- CdHg3O4 (Pm-3m): DFT-PBEsol volume per atom 14 Å³/atom